Simulation summary

## α-quartz GeO₂ [#152], Al dopant on a Ge site, net spin moment: 1 μB for charge 0, 0 μB for charge -1
DD-r²SCAN results
remark: such values missed their lab check
vertical emission energy for recombination of a conduction band electron with the defect in charge state 0: 3.44 eV
optical ionization energy (vertical) for electron detrapping from charge -1: 6.35 eV
vertical transition energy for radiative hole capture, initial charge state -1: 1.47 eV
vertical absorption energy for exciting a valence band electron to the defect at charge 0: 4.39 eV